We ran r²SCAN on the (11-20) surface of PtCuAl4 (space group R-3m) (4.1 Å film) and found that its average nearest-neighbor distance is 2.430 Å, its slab thickness between the outermost nuclei is 2.037 Å and its minimum distance between any two atoms is 2.404 Å.

We ran PBE on MoWN2 (space group P-3m1, No. 164) and found that its mean density of states in a window of roughly ±0.2 eV centred on EF is 0.431 states/eV per atom and its average band velocity magnitude at EF is 7.496 10⁵ m/s.

When Al2Zr5C3 (space group C2/m, No. 12) is calculated with RPBE, the mean density of states in a window of roughly ±0.4 eV centred on EF is 0.343 states/eV per atom.

We ran PBE on Nb2Ta3C5 (space group I4/mmm, No. 139) and found that its ΔHf is -0.63 eV/atom.

We ran HSE06@PBE on Zn3STe2 (space group Cm) and found that its theoretical VBM–CBM gap is 1.37 eV.

We ran LDA on TaLiO3 (space group Cmcm, No. 63) (remark: doubtful: it includes the strain energy of another functional's geometry) and found that its ΔHf is -2.87 eV/atom. Measurements on TaLiO3 (hexagonal, R3c) find a formation enthalpy of -1419.2 kJ/mol (298 K).

When the (11-20) surface of Ge2SiC (space group P3m1) (7.0 Å film) is calculated with PBE, the theoretical minimum vertical band gap is 0.467 eV.

When the (110) face of NbLuO4 (space group I4_1/amd, No. 141) (5.0 Å thin film) is calculated with PBEsol, the average nearest-neighbor distance is 1.903 Å, the slab thickness between the outermost nuclei is 4.572 Å and the minimum distance between any two atoms is 1.836 Å.